Calculated properties

DFT (PBEsol) predicts that trigonal Ir-Rh-Co compound Ir3Rh5Co8 (P3m1) has an a-axis lattice constant of 2.623 Å and a lattice parameter c of 33.14 Å.
DFT (r2SCAN) predicts that tetragonal Rb2TeBr6 (I4/m) has an average volume per atom of 36 A^3/atom.
SG4 gives monoclinic Ca-Sc-Zn compound CaSc2Zn9 (C2/m) (remark: doubtful: it includes the strain energy of another functional's geometry) a ΔHf of -0.3 eV/atom.
r2SCAN+rVV10 gives substitutional Li on the Cu site (Li_Cu) (site 2 of 5) in tetragonal Y-Cu-Al compound Y2Cu7Al (P-4m2) (1 in 28) a substitutional energy of 0.2 eV.